## bare Si(100) p(2×2) surface with tilted dimers, I atom (bonded to Hf; one of 2 alike) of intact adsorbed HfI4, coverage 0.85 per nm²
HSE06 ΔSCF on r²SCAN+rVV10 geometries results
remark: its lab check passed, but had no case like this
I 3d5/2 XPS peak position on a binding-energy scale zeroed at the adsorbate-free surface's vacuum level and calibrated with one measured line: 623.98 eV

## amorphous Si3N4 with 4.3 NH2 and 4.3 NH per nm², I atom (bonded to Si) of intact adsorbed SiH2I2, coverage 0.86 per nm²
r²SCAN ΔSCF on r²SCAN+rVV10 geometries results
remark: its lab check passed, but had no case like this; one small patch, and a learned potential made the glass; the surface is metastable, as it has a lower form; partly dissociated, with a bond stretched by over 18%
I 3d5/2 XPS peak position on a binding-energy scale zeroed at the adsorbate-free surface's vacuum level and calibrated with one measured line: 623.92 eV

## Ru(0001) slab with an ordered (2×2) overlayer of O adatoms in threefold hcp positions (¼ monolayer), I atom (bonded to Hf) of intact adsorbed HfI4, coverage 0.99 per nm²
PBEsol ΔSCF on r²SCAN+rVV10 geometries results
remark: its lab check passed, but had no case like this; partly dissociated, with a bond stretched by over 18%; a bond of the surface opens
Fermi-referenced I 3d5/2 XPS binding energy calibrated to a single measured peak: 619.23 eV

## bare (111)-oriented iridium surface, I atom (bonded to Hf, and to Ir of the surface; one of 3 alike) of intact adsorbed HfI4, coverage 0.98 per nm²
r²SCAN ΔSCF on r²SCAN+rVV10 geometries results
remark: its lab check passed, but had no case like this; partly dissociated, with a bond stretched by over 18%; at best metastable, as a reacted form is lower
Fermi-referenced I 3d5/2 XPS binding energy calibrated to a single measured peak: 619.57 eV

## pristine CoSi2(111) terminated by a complete Si–Co–Si triple layer, I atom (bonded to Si) of intact adsorbed SiH2I2, coverage 0.91 per nm²
PBEsol ΔSCF on r²SCAN+rVV10 geometries results
remark: its lab check passed, but had no case like this; at best metastable, as a reacted form is lower
Fermi-referenced I 3d5/2 XPS binding energy calibrated to a single measured peak: 620.33 eV

## a-SiO2 (4.1 Si-CH3/nm²), I atom (bonded to Si of the surface) of reacted HfI4 (split into HfI3 (on O) and I (on Si)), coverage 0.69 per nm²
r²SCAN ΔSCF on r²SCAN+rVV10 geometries results
remark: its lab check passed, but had no case like this; one small patch, and a learned potential made the glass; other products may be lower
I 3d5/2 XPS peak position on a binding-energy scale zeroed at the adsorbate-free surface's vacuum level and calibrated with one measured line: 624.96 eV

## bare NiAl(110), I atom (bonded to Ti, and to Al of the surface; one of 2 alike) of intact adsorbed TiI4, coverage 1.08 per nm²
r²SCAN ΔSCF on r²SCAN+rVV10 geometries results
remark: its lab check passed, but had no case like this; at best metastable, as a reacted form is lower
Fermi-referenced I 3d5/2 XPS binding energy calibrated to a single measured peak: 619.42 eV

## Mo(110) surface with a 1/2 ML (2×1) oxygen overlayer in threefold sites, I atom (bonded to 3 Mo of the surface; one of 2 alike) of reacted SiH2I2 (split into SiH2 (on O) and 2 × I (on Mo)), coverage 0.89 per nm²
r²SCAN ΔSCF on r²SCAN+rVV10 geometries results
remark: its lab check passed, but had no case like this; other products may be lower
Fermi-referenced I 3d5/2 XPS binding energy calibrated to a single measured peak: 619.57 eV

## gaseous germanium tetraiodide (GeI4), I atom (bonded to Ge; one of 4 alike), isolated molecule
HSE06 ΔSCF on r²SCAN+rVV10 geometries results
I 3d5/2 BE (vs. E_vac, one-point calibration to experiment): 626.44 eV
I 3d5/2 XPS chemical shift referenced to the I atom bonded to H in the free HI molecule: -1.12 eV

## clean surface of InGaZnO4 in the amorphous phase, I atom (in H2ISi; bonded to Si) of reacted SiH2I2 (split into H2ISi (on O) and I (on Zn)), coverage 0.86 per nm²
HSE06 ΔSCF on r²SCAN+rVV10 geometries results
remark: its lab check passed, but had no case like this; one small patch, and a learned potential made the glass; other products may be lower
I 3d5/2 XPS peak position on a binding-energy scale zeroed at the adsorbate-free surface's vacuum level and calibrated with one measured line: 625.94 eV

## monoclinic HfO2(-111) hydroxylated to 2.3 bridged and 2.3 terminal OH groups/nm², I atom (bonded to Hf) of intact adsorbed HfI4, coverage 0.76 per nm²
PBEsol ΔSCF on r²SCAN+rVV10 geometries results
remark: its lab check passed, but had no case like this; at best metastable, as a reacted form is lower; a bond of the surface opens
I 3d5/2 XPS peak position on a binding-energy scale zeroed at the adsorbate-free surface's vacuum level and calibrated with one measured line: 624.80 eV

## bare α-Al2O3 (0001) substrate, I atom (bonded to Al of the surface) of reacted HI (split into I (on Al) and H (on O)), coverage 0.73 per nm²
r²SCAN ΔSCF on r²SCAN+rVV10 geometries results
remark: its lab check passed, but had no case like this; other products may be lower
I 3d5/2 XPS peak position on a binding-energy scale zeroed at the adsorbate-free surface's vacuum level and calibrated with one measured line: 624.34 eV

## bare (111)-oriented copper surface, I atom (bonded to Hf, and to 3 Cu of the surface; one of 2 alike) of intact adsorbed HfI4, coverage 1.14 per nm²
r²SCAN ΔSCF on r²SCAN+rVV10 geometries results
remark: its lab check passed, but had no case like this
Fermi-referenced I 3d5/2 XPS binding energy calibrated to a single measured peak: 619.85 eV